DFT results

Crystal	Symmetry	Functional	Remark	Result
CdNiCl4	C2/m	r2SCAN+U+rVV10	-	E_f -1.17 eV atom⁻¹
ScPtAs	F4̄3m, no. 216	DFT (r2SCAN)	-	4p-projected electron count per As site in the occupied bands 3.9; normalized first moment of the occupied As 4p projected density of states about E_F -4.02 eV
LiPdF₅	C2/c, no. 15	r2SCAN + spin-orbit coupling	-	r2SCAN band gap with spin-orbit coupling 0.78 eV
Zr₂Ti₃Al	P6̄2c, no. 190	DFT (r2SCAN)	-	mean atoms-in-molecules (AIM) charge on Zr 0.52 e; mean atoms-in-molecules (AIM) charge on Ti 0.06 e; mean atoms-in-molecules (AIM) charge on Al -1.21 e
CaCuAuGa₂	I4̄m2, no. 119	DFT (r2SCAN)	-	CIE L* 87; a* -3; CIELAB yellow-blue coordinate b* 13; C* 13
RbLi₂Sb	Pmmn, no. 59	r2SCAN+rVV10	-	V_zz(Rb) -2.08 ×10²¹ V/m²; asymmetry parameter of the electric field gradient at Rb 0.67; Rb NQCC (absolute value) 6.72 MHz; highest ν_NQR(Rb) 3.60 MHz; V_zz(Li) 0.26 ×10²¹ V/m²; asymmetry parameter of the electric field gradient at Li 0.00
Sc3AsS2	Immm	DFT (r2SCAN)	metallic, and in good metals electrons carry most of the heat	carrier thermal conductivity at 300 K according to the Wiedemann–Franz law 33 W/m·K; bulk/shear modulus ratio 1.60; speed of sound (longitudinal) 6.70 km/s; transverse elastic wave velocity v_t 3.91 km/s; average sound velocity 4.34 km/s; θ_Debye 487 K; minimum lattice thermal conductivity κ_min 1.1 W/m·K
CuMgInTe3	Cm	GW (G0W0 from r2SCAN)	-	QP renormalization factor Z_VBM 0.72; QP renormalization factor Z_CBM 0.78
Sr2GaRuO6	Fm-3m	DFT (r2SCAN)	-	electron DOS effective mass 2.4 m_e; effective density of states at the conduction band edge at 300 K 9.1e+19 cm⁻³; energy difference from the first conduction band to the next with the same spin 0.42 eV; m_h* 1.9 m_e; density-of-states mass m_d* for holes 3.1 m_e; N_V (300 K) 1.3e+20 cm⁻³
Ti₄V₄Mo₃	C2/m, no. 12	DFT (r2SCAN)	-	ρλ product along the least favorable axis 31.8 ×10⁻¹⁶ Ω m²
Ca₃Si₂	P4/mbm, no. 127	DFT (r2SCAN)	-	fractional change in magnetic moment per fractional change in volume 0.29; bulk modulus 44.2 GPa
Fr₂AgAmBr₆	Fm3̄m, no. 225	r2SCAN+rVV10	-	average QTAIM atomic volume of Fr 44.8 Å3; average QTAIM atomic volume of Ag 19.1 Å3; average QTAIM atomic volume of Am 20.4 Å3; average QTAIM atomic volume of Br 38.5 Å3
KCO₂N₅	P2₁/c, no. 14	DFT (r2SCAN)	-	hole eff. mass (12° from [101̄]) 6.9 m_e; b-axis hole mass m_h,b 11 m_e; hole eff. mass (16° from [101]) 28 m_e
olivine-type NaErGeO₄	-	DFT (r2SCAN)	-	2p-projected electron count per O site in the occupied bands 5.0; occupied O 2p band centre relative to the VBM -1.65 eV
HfMoMn₄	F4̄3m, no. 216	DFT (r2SCAN)	-	compression modulus 110 GPa
BaZn₂Ga₆	P4/mmm, no. 123	DFT (r2SCAN)	-	reflectance at a wavelength of 450 nm 77 %; reflectance at a wavelength of 550 nm 75 %; reflectance at a wavelength of 633 nm 73 %; reflectance at a wavelength of 650 nm 73 %